First-principles data

At the r2SCAN meta-GGA level, Ti3PdAl2 (Cmmm) shows a magnitude of the Al quadrupole coupling constant of 7.77 MHz and a maximum aluminum nuclear quadrupole resonance (NQR) frequency of 2.33 MHz.